formula & space group & case & functional & remark & result \\
\hline
LaYAl$_2$ & Amm2 & - & r2SCAN & - & density of states within about 0.2 eV of the Fermi level 0.747 states/eV per atom; mean Fermi velocity 2.443 10⁵ m/s; Drude plasma energy (mean over directions) 2.218 eV; resistivity times mean free path, ρλ (mean over directions) 28.34 10⁻¹⁶ Ω m² \\
InPO4 & I41/amd & - & SevenNet-0+D3(BJ) (machine-learned potential) & - & lowest optical phonon at the zone centre (negative if imaginary) 102.8 cm⁻¹ \\
SnGe$_4$Si & Imm2 & - & GW (G0W0@r²SCAN) & - & calculated band gap 0.67 eV \\
cubic Laves phase YbCo$_2$ & - & - & PBEsol+SOC & 4f moments left out & magnetic moment 0.81 μB/atom \\
CsRbKSb & F$\bar{4}$3m & - & LDA (VWN) & doubtful & hole mass (harmonic mean over directions) 0.703 m_e \\
La$_2$Ti$_2$O$_7$ (lanthanum dititanate) & C2/m & - & PBEsol & - & bulk modulus 94 GPa \\
BaCu$_2$O$_3$ & Cmmm & - & r2SCAN & - & formation energy -1.46 eV/atom \\
MnP-type platinum monogermanide & - & -1.5% biaxial strain parallel to (100) & r2SCAN & without LO-TO splitting & highest zone-center phonon 256 cm-1 \\
NaLi$_2$BiI$_6$ & R3 & +1.5% biaxial strain parallel to (0001) & PBEsol & - & energy relative to the unstrained cell 1.376 meV/atom; mean in-plane stress, positive in tension 0.419 GPa \\
Al$_3$GaP$_2$As$_2$ & Amm2 & -1.6% uniaxial deformation along [100] & r2SCAN & - & lattice constant a 3.879 Å; lattice constant b 7.883 Å; lattice constant c 11.22 Å; density 3.508 g/cm³; mean distance to the nearest neighbour 2.390 Å; shortest distance from P to its first shell of neighbours 2.373 Å \\
MgCd$_2$ZnSe$_4$ & Amm2 & - & PBEsol & - & bulk modulus 53 GPa \\
NaMg$_2$Cd$_2$P$_3$ & R$\bar{3}$m & - & PBEsol & doubtful & mean electronic relative permittivity 10.10; long-wavelength refractive index (mean over directions) 3.178 \\
Sn4SiGe5 & Imm2 & - & PBEsol & - & Vickers hardness (empirical estimate) 4.717 GPa; longitudinal speed of sound in a polycrystal 4.277 km/s; transverse speed of sound in a polycrystal 2.423 km/s; elastic Debye temperature 267.3 K \\
Sc$_4$ZrRh & P4/mmm & - & r²SCAN+SOC & - & density of states within about 0.2 eV of the Fermi level 1.163 states/eV per atom \\
MgGeS$_2$ & P6$_3$mc & - & rVV10 & without LO-TO splitting & highest zone-center phonon 375 cm-1 \\
In2AsAlSb4 & Pm & - & r2SCAN & - & mean distance from the As site to its 4 nearest neighbours 2.833 Å \\